Computed values

[SevenNet-l3i5 (machine-learned potential)] TmAg2B2C (I4/mmm): ΔEf = -0.04 eV/atom
[GGA-PBE] LuH3O3 (P6_3): directionally averaged hole effective mass (harmonic mean) = 1.089 m_e